Computed values

Calculations on the etch step (*Si)2(*SiH)Si(OH) + HF(g) → (*Si)2(*SiH)SiF + H2O(g) (HF replacing OH) on Si(100)-(2×1) with one OH and one H on each dimer, all OH on the same side of the dimer row (1.18 nm² cell) with rev-vdW-DF2//r2SCAN+rVV10 (remark: r2SCAN+rVV10 missed its lab check on barriers) yield an intrinsic barrier from the adsorbed state of 0.81 eV, a transition-state energy vs. reactants at infinite separation of 0.10 eV and an activation energy of the reverse reaction, measured from the adsorbed products of 0.80 eV. With rev-vdW-DF2//r2SCAN+rVV10, we obtain for the reaction O-H* + ZnMe2 → O-ZnMe* + CH4 (first ligand exchange) on hydroxylated β-Ga<sub>2</sub>O<sub>3</sub>(010) with 5.8 terminal and 5.8 bridging OH/nm² (1.37 nm² cell) (remark: r2SCAN+rVV10 missed its lab check on barriers) a forward reaction barrier from the adsorbed state of 0.39 eV, a saddle-point energy relative to the separated reactants of -0.14 eV, a reverse reaction barrier relative to the adsorbed product state of 1.66 eV and a maximum uphill energy along the full pathway through desorption, from any state to any later one of 0.39 eV. With r2SCAN+rVV10, we obtain for the reaction O-H* + O-ZnMe* → (O)2Zn* + CH4 (later ligand exchange; following O-H* + ZnMe2 → O-ZnMe* + CH4; the grafted Zn is bonded to one O of the surface) on a-SiO<sub>2</sub> surface, OH coverage 4.1 nm⁻² (1.45 nm² cell) (remark: this method missed its lab check on barriers; may be largely strain; one patch of a glass that a learned potential made) a forward reaction barrier, E<sub>a</sub>,fwd of 1.22 eV and a reverse reaction barrier relative to the adsorbed product state of 1.30 eV. Calculations on the reaction Hf-O + H2 → Hf-H + H-O of one molecule with one Hf-O bond in HfO<sub>2</sub> in non-crystalline form (at one 1.91 Å bond picked for a low product, with the attacked Hf bonded to 6 O, and the leaving O to 2 Hf at an angle of 140° to the bond) with r2SCAN+rVV10 (remark: barely checked against measurements; a learned potential made the glass; other bonds change too; probably about 0.2 eV too low, to judge by coupled cluster on molecules; the search is unsure in glasses with a metal; includes the molecule's move from another atom, where it may react more easily; the attacked bond doesn't fully break) yield an activation energy E<sub>a</sub> from the lowest-energy pre-reaction state at the bond of 0.86 eV. With ωB97M-V//r2SCAN+rVV10 with a CCSD(T) cluster correction, we obtain for the reaction N-H* + SiH2Cl2 → N-SiH2Cl* + HCl (first ligand exchange) on beta-Si<sub>3</sub>N<sub>4</sub> (0001) surface, 6.0 NH<sub>2</sub>/nm² + 6.0 NH/nm² (1.50 nm² cell) (remark: r2SCAN+rVV10 missed its lab check on barriers; the saddle may be that of another motion) a forward reaction barrier from the adsorbed state of 0.37 eV, a saddle-point energy relative to the separated reactants of -0.12 eV, a reverse reaction barrier relative to the adsorbed product state of 0.48 eV and a maximum uphill energy along the full pathway through desorption, from any state to any later one of 0.56 eV. With r2SCAN+rVV10, we obtain for the etch step XeF2(g) → F (on 1 Ir) + XeF (on 1 Ir) (XeF2 breaking its Xe-F bond) on (111)-oriented iridium with a clean surface (1.02 nm² cell) (remark: not checked against measurements; no saddle was found) an activation energy referenced to the starting configuration of the path of 0.00 eV. With rev-vdW-DF2//r2SCAN+rVV10, we obtain for the etch step *Cu + *H → CuH(g) (the Cu is an adatom, and takes H from the terrace) on Cu(100) with a terrace H density of 1.0 per nm² (1.01 nm² cell) (remark: not checked against measurements; a higher saddle may lie on the way) a ΔE‡ of 0.22 eV, an activation energy of the reverse reaction, measured from the adsorbed products of 0.07 eV and an effective activation energy E<sub>a</sub>,eff (largest uphill climb from any state to a later one, desorption included) of 2.58 eV. With r2SCAN+rVV10, we obtain for the reaction C2H3O2* + H2O → AcOH + OH* at a full inhibitor layer of acetic acid (bound by AcOH + OH* → C2H3O2* + H2O; 4.5 per nm²) on hydroxylated m-ZrO<sub>2</sub>(-111) with 4.5 bridging OH/nm² (1.33 nm² cell) (remark: this method missed its lab check on layers' densities and losses; a higher saddle may lie on the way; the saddle may be that of another motion) a transition-state energy relative to the adsorbed state of 1.40 eV and an E<sub>TS</sub> − E(separated reactants) of 0.17 eV. With optB88-vdW//r2SCAN+rVV10, we obtain for the reaction SiMe2(tBu)(NMe2) → SiMe2(tBu)* + NMe2* (SiMe2(tBu)(NMe2) = (tert-butyl)(dimethylamino)dimethylsilane) on clean (100)-oriented TiN surface (1.16 nm² cell) (remark: r2SCAN+rVV10 missed its lab check on barriers) a transition-state energy relative to the adsorbed state of 1.61 eV and an E<sub>TS</sub> − E(separated reactants) of 0.55 eV. With HSE06-D3(BJ)//r2SCAN+rVV10 with a ωB97M-V cluster correction, we obtain for the etch step (*GeH)(*Si)2SiH + HF(g) → (*GeH)(*Si)SiHF + *SiH (HF breaking the Si-Si back bond) on hydrogen-passivated Si<sub>0.5</sub>Ge<sub>0.5</sub>(100)-2×1 surface with a single H bonded to every dimer atom (at the Si that starts bonded to H at 1.49, Si at 2.35, Si at 2.36 and Ge at 2.46 Å, whose 2.36 Å bond breaks, 1.22 nm² cell) (remark: r2SCAN+rVV10 missed its lab check on barriers; one random arrangement of the alloy) a ΔE‡ relative to the adsorbed reactants of 1.81 eV, a relative TS energy (separated reactants = 0) of 1.61 eV and a reverse barrier of 2.26 eV. Calculations on the reaction OH* + aniline → NHPh* + H2O on model native oxide of W: a-WO<sub>3</sub>, 4.1 OH nm⁻² (1.46 nm² cell) with rev-vdW-DF2//r2SCAN+rVV10 (remark: r2SCAN+rVV10 missed its lab check on barriers; from a constrained structure, not a true saddle; one patch of a glass that a learned potential made) yield a transition-state energy relative to the adsorbed state of 1.71 eV and an E<sub>TS</sub> − E(separated reactants) of 0.73 eV. Calculations on the reaction Si(nPr)(OMe)3 → C6H15O3Si* + H* (by C-H scission; Si(nPr)(OMe)3 = trimethoxy(propyl)silane) on bare Ru(0001) (1.01 nm² cell) with rev-vdW-DF2//r2SCAN+rVV10 (remark: r2SCAN+rVV10 missed its lab check on barriers) yield a transition-state energy relative to the adsorbed state of 0.50 eV and an E<sub>TS</sub> − E(separated reactants) of -0.93 eV. Calculations on the reaction Hacac → C5H7O2* + H* (by C-H scission, with further changes of bonds; Hacac = acetylacetone (enol)) on bare Pt(111) (1.07 nm² cell) with r2SCAN+rVV10 (remark: this method missed its lab check on barriers; its electronic state is in doubt) yield a transition-state energy relative to the adsorbed state of 0.80 eV and an E<sub>TS</sub> − E(separated reactants) of -0.72 eV. Calculations on the etch step CH3F(g) → CH3 (on 1 O) + F (on 1 Ti) (CH3F breaking its C-F bond) on pristine rutile TiO<sub>2</sub>(110) (1.15 nm² cell) with rev-vdW-DF2//r2SCAN+rVV10 (remark: not checked against measurements; sensitive to the slab's thickness) yield an intrinsic barrier from the adsorbed state of 1.73 eV, a transition-state energy vs. reactants at infinite separation of 1.11 eV and a reverse barrier of 2.75 eV. With ωB97M-V//r2SCAN+rVV10, we obtain for the reaction Ru(PhEt)(Et-chd·H)* + H2 → RuH(PhEt)* + Et-chd·H2 on Al<sub>2</sub>O<sub>3</sub> (amorphous, 7.2 OH/nm²) with the adsorbate from O-H* + Ru(PhEt)(Et-chd) → O-Ru(PhEt)(Et-chd·H)* (1.11 nm² cell) (remark: not checked against measurements; a higher saddle may lie on the way; a lower path may exist; its electronic state is in doubt; one patch of a glass that a learned potential made; the slab has a lower form) a transition-state energy relative to the adsorbed state of 1.65 eV and an E<sub>TS</sub> − E(separated reactants) of 1.52 eV. Calculations on the reaction P (second layer) + Si (top layer) → P (top layer) + Si (second layer) (direct exchange between the top two layers; the two bonded atoms swap places directly, with no adatom or vacancy to help) on biaxially strained (+3.0%) clean Si(001)-(2×1) (2.51 nm² cell) with rev-vdW-DF2//r2SCAN+rVV10 (remark: not checked against measurements; a bare dimer is flat rather than buckled in some state; on this stretched face a flat dimer may be lower) yield a forward reaction barrier, E<sub>a</sub>,fwd of 1.24 eV and a reverse barrier of 1.70 eV. Calculations on the reaction Ga (second layer) + Si (top layer) → Ga (top layer) + Si (second layer) (direct exchange between the top two layers; the two bonded atoms swap places directly, with no adatom or vacancy to help) on biaxially strained (+3.0%) clean Si(001)-(2×1) (2.51 nm² cell) with rev-vdW-DF2//r2SCAN+rVV10 (remark: not checked against measurements; a bare dimer is flat rather than buckled in some state; a structure isn't fully relaxed; its electronic state is in doubt; on this stretched face a flat dimer may be lower; other bonds change too) yield a forward reaction barrier, E<sub>a</sub>,fwd of 1.43 eV and a reverse barrier of 1.91 eV. Calculations on the reaction N-H* + Ru(EtCp)2 → N-Ru(EtCp)* + EtCpH (Ru(EtCp)2 = bis(ethylcyclopentadienyl)ruthenium) on amorphous Si<sub>2</sub>N<sub>2</sub>O surface model with NH<sub>2</sub>, OH and NH groups at respective areal densities of 1.7, 3.4 and 3.4 nm⁻² (1.18 nm² cell) with HSE06-D3(BJ)//r2SCAN+rVV10 (remark: r2SCAN+rVV10 missed its lab check on barriers; its edge-sharing tetrahedra may be unusually reactive; one patch of a glass that a learned potential made; the slab has a lower form) yield a transition-state energy relative to the adsorbed state of 2.45 eV and an E<sub>TS</sub> − E(separated reactants) of 1.40 eV. Calculations on the reaction Si-H* + MoOCl4 → Si-(MoOCl4·H)* on hydrogen-terminated 4H-SiC(0001) surface with one H bonded to each topmost Si (0.98 nm² cell) with r2SCAN+rVV10 (remark: this method missed its lab check on barriers; an electron probably moves on adsorption; on the hexagonally stacked one of this polytype's two terraces) yield a transition-state energy relative to the adsorbed state of 1.62 eV. Calculations on the reaction N-H* + BCl3 → N-BCl2* + HCl (first ligand exchange) on (10-10) surface of AlN with one NH<sub>2</sub> group on each outermost aluminum atom and one hydrogen atom on each outermost nitrogen atom (0.93 nm² cell) with RPBE//r2SCAN+rVV10 (remark: r2SCAN+rVV10 missed its lab check on barriers; a lower path may exist) yield a barrier height ΔE‡ referenced to the adsorbed reactant state of 0.23 eV, a relative energy of the TS (separated reactants = 0) of -0.13 eV, a reverse barrier (from an intermediate) of 0.24 eV and a maximum rise in energy from any state to a later one on the full reaction and desorption profile of 0.46 eV. Calculations on the reaction O-H* + Ru(C6H6)(chd) → O-Ru(chd)(C6H6·H)* (Ru(C6H6)(chd) = (benzene)(1,3-cyclohexadiene)ruthenium) on amorphous MoO3 with 4.1 OH per nm² (a model of molybdenum's native oxide) (1.46 nm² cell) with HSE06-D3(BJ)//r2SCAN+rVV10 (remark: r2SCAN+rVV10 missed its lab check on barriers; a lower path may exist; from a constrained structure, not a true saddle; its electronic state is in doubt; one patch of a glass that a learned potential made) yield a transition-state energy relative to the adsorbed state of 2.49 eV and an E<sub>TS</sub> − E(separated reactants) of 0.85 eV. With HSE06-D3(BJ)//r2SCAN+rVV10 with a ωB97M-V cluster correction, we obtain for the reaction Ge2H6(g) → GeH3* + GeH3* (dissociative adsorption; GeH3 goes to the Si atom and GeH3 to the As atom) at the two atoms of one dimer (bare Si and bare As) on H-terminated Si(001)-(2×1) except at the reaction site (2.36 nm² cell) (remark: r2SCAN+rVV10 missed its lab check on barriers) a forward reaction barrier from the adsorbed state of 0.78 eV, a saddle-point energy relative to the separated reactants of 0.21 eV and an energetic span δE, max(E<sub>j</sub> − E<sub>i</sub>) with state j after state i of 0.78 eV. With RPBE//r2SCAN+rVV10, we obtain for the reaction Mg(C5H5)2(g) → MgC5H5* + C5H5* (dissociative adsorption; MgC5H5 goes to the Ga atom and C5H5 to the As atom) at two top atoms that surface each other across a trough (bare Ga and bare As) on adsorbate-free GaAs(110) (1.35 nm² cell) (remark: r2SCAN+rVV10 missed its lab check on barriers; a lower path may exist) an energy barrier measured from an intermediate of 2.03 eV, a saddle-point energy relative to the separated reactants of 2.45 eV, a reverse barrier of 0.46 eV and an energetic span δE, max(E<sub>j</sub> − E<sub>i</sub>) with state j after state i of 2.45 eV. With HSE06-D3(BJ)//r2SCAN+rVV10, we obtain for the ligand transfer F* + BCl3 → Cl* + BFCl2, which hands Cl to a top Y atom (originally bonded to 8 F) on (010) surface of YF<sub>3</sub> (1.66 nm² cell) (remark: r2SCAN+rVV10 missed its lab check on barriers; a lower path may exist; the saddle may be that of another motion) an intrinsic barrier from the adsorbed state of 0.24 eV, a transition-state energy vs. reactants at infinite separation of -0.74 eV, an activation energy of the reverse reaction, measured from the adsorbed products of 0.11 eV and an effective activation energy E<sub>a</sub>,eff (largest uphill climb from any state to a later one, desorption included) of 0.44 eV. Calculations on the reaction C6H6N* + H2O → aniline + OH* at a full inhibitor layer of aniline (bound by aniline + OH* → C6H6N* + H2O; 4.2 per nm²) on Cu<sub>2</sub>O(100) with a bridging OH density of 5.6 nm⁻², as a model of the native oxide on Cu (1.43 nm² cell) with r2SCAN+rVV10 (remark: this method missed its lab check on layers' densities and losses; a higher saddle may lie on the way; an unconfirmed saddle; the top comes before the co-reactant splits) yield a transition-state energy relative to the adsorbed state of 1.26 eV and an E<sub>TS</sub> − E(separated reactants) of 0.83 eV. Calculations on the reaction GeH4(g) → GeH3* + H* (dissociative adsorption) at neighbouring atoms of two dimers in one row (bare Ge and bare Ge) on clean Ge(001)-2×1 (2.56 nm² cell) with r2SCAN+rVV10 (remark: this method missed its lab check on barriers) yield a forward reaction barrier from the adsorbed state of 0.63 eV, a saddle-point energy relative to the separated reactants of 0.23 eV, a reverse barrier of 1.69 eV and an energetic span δE, max(E<sub>j</sub> − E<sub>i</sub>) with state j after state i of 0.63 eV. Calculations on the reaction O-H* + MoOCl4 → O-MoCl4(OH)* on amorphous Ta<sub>2</sub>O<sub>5</sub> with 4.7×10¹⁴ OH/cm² (1.27 nm² cell) with r2SCAN+rVV10 (remark: this method missed its lab check on barriers; includes a surface proton's move; one patch of a glass that a learned potential made; the slab has a lower form) yield a transition-state energy relative to the adsorbed state of 0.73 eV.